Computed values

hexagonal manganous oxide (P-6m2, #187), start: HSE06 by spin-polarised G₀W₀@HSE06 (with PBE+U's spin-orbit coupling added) -> band gap by G0W0 from HSE06 with spin-orbit coupling 3.64 eV, splitting of the conduction edge between the spins by G0W0 from HSE06 with spin-orbit coupling 0.00 eV, margin from the conduction edge up to the lowest empty d level by G0W0 from HSE06 with spin-orbit coupling 1.75 eV
tetragonal CdCrF₄ (I4/mcm, #140), start: HSE06 by spin-polarised G₀W₀@HSE06 (with PBE+U's spin-orbit coupling added) -> band gap by G0W0 from HSE06 with spin-orbit coupling 4.46 eV, splitting of the conduction edge between the spins by G0W0 from HSE06 with spin-orbit coupling 0.09 eV, margin from the conduction edge up to the lowest empty d level by G0W0 from HSE06 with spin-orbit coupling 2.50 eV
tetragonal spinel cupric chromite, start: HSE06 by spin-polarised G₀W₀@HSE06 (with PBEsol+U's spin-orbit coupling added) -> band gap by G0W0 from HSE06 with spin-orbit coupling 2.69 eV, splitting of the conduction edge between the spins by G0W0 from HSE06 with spin-orbit coupling 1.40 eV, margin from the conduction edge up to the lowest empty d level by G0W0 from HSE06 with spin-orbit coupling 0.00 eV
monoclinic CoCrF₆ (P2₁/c, #14), start: HSE06 by spin-polarised G₀W₀@HSE06 (with PBEsol+U's spin-orbit coupling added) -> band gap by G0W0 from HSE06 with spin-orbit coupling 4.26 eV, splitting of the conduction edge between the spins by G0W0 from HSE06 with spin-orbit coupling 0.00 eV, margin from the conduction edge up to the lowest empty d level by G0W0 from HSE06 with spin-orbit coupling 0.00 eV